Computed values

1. RbCO3 (R-3c): SevenNet-l3i5 (machine-learned potential) bulk modulus B 18 GPa